* Gd2Mo2C3 (C2/m): r²SCAN resistivity times mean free path along worst axis 64.2 ×10⁻¹⁶ Ω m²
* Ti6ZnIn5 (Cmmm): r²SCAN resistivity times mean free path along worst axis 59.5 ×10⁻¹⁶ Ω m², spin polarisation of current -22 %
* YPd6Ge4 (P-6m2): r²SCAN resistivity times mean free path along worst axis 28.9 ×10⁻¹⁶ Ω m²
* IrPdSn2 (Pmc21): r²SCAN resistivity times mean free path along worst axis 33.2 ×10⁻¹⁶ Ω m²
* Pt9SnSb2 (P2/m): r²SCAN resistivity times mean free path along worst axis 53.6 ×10⁻¹⁶ Ω m²
* Y3Zn9Ga2 (Immm): r²SCAN resistivity times mean free path along worst axis 22.9 ×10⁻¹⁶ Ω m²
* BaY2Ga6 (P6/mmm): r²SCAN resistivity times mean free path along worst axis 24.0 ×10⁻¹⁶ Ω m²
* ScAl3Ge3 (R-3): r²SCAN resistivity times mean free path along worst axis 84.8 ×10⁻¹⁶ Ω m²
* Sr2Ir2In (C2/c): r²SCAN resistivity times mean free path along worst axis 43.9 ×10⁻¹⁶ Ω m²
* Mg2Rh4GaGe (P4/mmm): r²SCAN resistivity times mean free path along worst axis 20.9 ×10⁻¹⁶ Ω m²
* PdGa6Al (C2/m): r²SCAN resistivity times mean free path along worst axis 16.7 ×10⁻¹⁶ Ω m²
* WCrNi14 (P4/mmm): r²SCAN resistivity times mean free path along worst axis 18.2 ×10⁻¹⁶ Ω m², spin polarisation of current 2 %
* Co2Rh2IrPt2 (C2/m): r²SCAN resistivity times mean free path along worst axis 11.5 ×10⁻¹⁶ Ω m², spin polarisation of current -23 %
* CaFeRhC2 (I-4m2): r²SCAN resistivity times mean free path along worst axis 44.4 ×10⁻¹⁶ Ω m²
* NpPtGa5 (P4/mmm): r²SCAN resistivity times mean free path along worst axis 31.7 ×10⁻¹⁶ Ω m²
* Sr2GaSn6 (Amm2): r²SCAN resistivity times mean free path along worst axis 62.7 ×10⁻¹⁶ Ω m²
* Ni7GaAs2 (I4/mmm): r²SCAN resistivity times mean free path along worst axis 15.6 ×10⁻¹⁶ Ω m²
* PtAsSe4 (C2/m): r2SCAN+rVV10 resistivity times mean free path along worst axis 66.1 ×10⁻¹⁶ Ω m²
* Sc3Pt (Cmcm): r²SCAN resistivity times mean free path along worst axis 73.2 ×10⁻¹⁶ Ω m², spin polarisation of current 8 %
* Y2MnAuC (P4/mmm): r²SCAN resistivity times mean free path along worst axis 25.3 ×10⁻¹⁶ Ω m²
* La3Rh4Sn4 (Immm): r²SCAN resistivity times mean free path along worst axis 28.2 ×10⁻¹⁶ Ω m²
* La10Sn3Bi3 (P-62m): r²SCAN resistivity times mean free path along worst axis 62.7 ×10⁻¹⁶ Ω m², spin polarisation of current 74 %
* HfNbAg (P4/nmm): r²SCAN resistivity times mean free path along worst axis 18.4 ×10⁻¹⁶ Ω m²
* CaPdGa3 (I4mm): r²SCAN resistivity times mean free path along worst axis 13.4 ×10⁻¹⁶ Ω m²